{"compound": "As4CsKNa10", "space_group": "C2/m", "method": "DFT-r2SCAN", "energy of mixing from CsNa5As2 and KNa5As2 in the Immm structure [meV/atom]": 2.772}